Simulation summary

Within PBE, Ge3O12SnZn4 (Cm, monoclinic) (remark: doubtful: the cell and its end members may not have kept one structure) is found to have an enthalpy of mixing ΔH_mix from the Ibam end members ZnGeO3 and ZnSnO3 of 4.218 meV per atom.

GeO12Sn3Zn4 (Cm, monoclinic) was studied in PBEsol (remark: doubtful: it includes the strain energy of another functional's geometry), where its enthalpy of mixing ΔH_mix from the Ibam end members ZnGeO3 and ZnSnO3 equals 1.699 meV per atom.